DFT-r2SCAN run on amorphous In-Ga oxide (In:Ga = 1:5), O atom (bonded to 3 Ga; 2.67 Å from the defect) at interstitial H (charge -1; as H on metal; nearest metals Ga at 1.6 Å, Ga at 2.0 Å, Ga at 2.4 Å, In at 3.1 Å and Ga at 3.2 Å) (remark: not checked against measurements; a learned potential made the glass; usually not the lowest form at this charge; without the cell's charged background, about 0.2 eV higher per unit of positive charge; with the core hole its sign may differ) finished: O 1s XPS binding energy shift (initial-state approximation) referenced to the mean of all O sites in the defect-free film = 0.33 eV, O 1s binding energy shift in the initial-state approximation, relative to the same atom without the defect = 0.03 eV
ωB97X-D3(BJ) run on gaseous 2-C4F6, name: hexafluoro-2-butyne finished: bond length r(C-F) = 1.337 Å, minimum C-C bond length = 1.192 Å, d_max(C–C bond) = 1.476 Å
DFT (LDA) run on Yb-doped polar orthorhombic ZrO₂ (Pca2₁) with Yb on 18.8% of cation sites and charge-compensating vacancies on 4.69% of O sites, stress-free, one quasi-random Zr26Yb6O61 cell, single domain, axis 1 the long one and 3 along the polarization as counted from fluorite (remark: not checked against measurements; the polar phase is strongly distorted) finished: elastic stiffness coefficient c44 (Voigt notation) = 63 GPa, elastic stiffness coefficient c55 (Voigt notation) = 63 GPa, elastic stiffness coefficient c66 (Voigt notation) = 77 GPa
r2SCAN-D4//PBE0-D3(BJ) run on the gas-phase reaction Zn(C2H5)Cl → ZnCl + C2H5 (remark: not checked against measurements) finished: molar reaction enthalpy at 298 K = 267.0 kJ/mol